Simulation summary

compound & symmetry & system & method & remark & result \\
\hline
PtAuAg$_{2}$ & R$\bar{3}$m, No. 166 & +2.4% [0001] uniaxial strain, lateral dimensions fixed & DFT-r2SCAN & doubtful & E$_{strain}$ 5.684 meV per atom \\
SrAu2 & P6/mmm & - & DFT-r2SCAN & - & average nearest-neighbor distance 2.952 Å; unit-cell parameter a 4.751 Å; c-axis length 3.919 Å; avg. NN distance at the Sr site (12 neighbors) 3.371 Å \\
CoPd$_{3}$Ge$_{2}$Si$_{2}$ & P4mm, No. 99 & - & PET-OMat-S (machine-learned potential) & - & cell volume per atom 14 Å³/atom \\
Na$_{2}$SiMoN$_{4}$ & I$\bar{4}$, No. 82 & +4.5% biaxial strain parallel to (001), zero out-of-plane strain & PET-OMAD-S+D3(BJ) (machine-learned potential) & - & E$_{strain}$ 29.64 meV per atom; mean in-plane stress (negative in compression) 7.156 GPa \\
MnCo$_{2}$B$_{4}$ & Immm, No. 71 & ferromagnetic alignment & HISS & - & net magnetization 0.6 μB/atom \\
PdAu$_{2}$Sn$_{4}$ & R$\bar{3}$m, No. 166 & - & DFT (LDA) & doubtful: it includes the strain energy of another functional's geometry & E$_{f}$ -0.2 eV per atom \\
GaAl$_{5}$P$_{5}$Sb & P3m1, No. 156 & - & GFN1-xTB (tight binding) & without LO-TO splitting & highest-frequency Γ mode without LO–TO splitting 464 cm^-1 \\
CuRhAl$_{4}$ & Cmmm, No. 65 & - & DFT-PBEsol & - & mean density of states in a window of roughly ±0.2 eV centred on E$_{F}$ 0.118 states/eV per atom \\
Ti$_{5}$Ru$_{6}$ & Immm, No. 71 & +2% (100) biaxial strain & WC & - & mean density of states in a window of roughly ±0.4 eV centred on E$_{F}$ 0.732 states/eV per atom \\
TiAlMo$_{5}$ & Fmm2, No. 42 & under 1.5 GPa & DFT-HSE06 & - & mean density of states in a window of roughly ±0.2 eV centred on E$_{F}$ 0.527 states/eV per atom \\
Ag3VS3Te & R3m & - & rSCAN & doubtful: it includes the strain energy of another functional's geometry & E$_{f}$ -0.4 eV per atom \\
CuAg$_{5}$ & Cmmm, No. 65 & -1.5% (001) biaxial strain & DFT-r2SCAN & - & longest center-to-vertex distance in the Cu coordination polyhedron 2.867 Å; out-of-plane strain ε$_{⊥}$ for the (001) orientation 2.180 % \\